Simulation summary

At the HSE06 hybrid DFT level, ordered In0.2Ga0.8As (100) (space group I-4m2, no. 119) (8.1 Å thick) shows an electron affinity (EA) of 3.7 eV.

At the r2SCAN meta-GGA level, Cd2MgS2Se (100) (space group Imm2, no. 44) (8.3 Å thick) shows an electron affinity (EA) of 3.9 eV.

At the DFT (PBEsol) level, the (11-20) surface of AuCoS2 (space group R-3m) (10.0 Å film) shows an electron affinity (EA) of 5.3 eV.

According to DFT (PBEsol), a thin film exposing the (010) face of HgCd2Te3 (film thickness ~14 Å, {110}-oriented with respect to the parent cubic axes, Se in place of the outermost Te) has an electron affinity (EA) of 4.6 eV.

According to DFT (PBEsol), InYSe3 (010) (space group P21/m, no. 11) (14.5 Å thick) has an electron affinity (EA) of 3.8 eV.

According to HSE06 hybrid DFT, the (100) surface of Na3Tl2Br5 (space group C2/m) (12.6 Å film) has an electron affinity (EA) of 2.5 eV.

According to HISS+SOC, HfBaSe3 (110) (space group Cmcm, no. 63) (10.0 Å thick) has an electron affinity (EA) of 3.4 eV.

According to HSE06 hybrid DFT, the (11-20) surface of ScPbIO6 (space group P312) (8.1 Å film) has an electron affinity (EA) of 4.7 eV.

According to HISS, AgYSe2 (10-10) (space group P-3m1, no. 164) (13.9 Å thick) has an electron affinity (EA) of 3.9 eV.

According to DFT-LDA, CuBaSeF (100) (space group P4/nmm, no. 129) (4.2 Å thick) has an electron affinity (EA) of 2.7 eV.

According to r2SCAN+rVV10, Hg3STe2 (010) (space group Imm2, no. 44) (13.4 Å thick) has an electron affinity (EA) of 4.7 eV.

According to r2SCAN+D4, the (010) surface of Cs2AgCl7 (space group I4/mmm) (15.1 Å film) has an electron affinity (EA) of 6.2 eV.

At the r2SCAN meta-GGA level, the (100) surface of BeZnSn2As4 (space group I-4) (5.7 Å film) shows an electron affinity (EA) of 4.1 eV.

According to HSE12s, the (010) surface of imiterite (Ag2HgS2) (space group P21/c) (3.9 Å film) has an electron affinity (EA) of 3.7 eV.

At the HISS level, a 2D sheet of H3OBr (remark: doubtful) shows an electron affinity (EA) of 2.1 eV.

According to DFT-LDA, a neutral Se monovacancy in a sheet of ordered GeS0.5Se0.5 (32-atom supercell) has an electron affinity (EA) of 4.0 eV.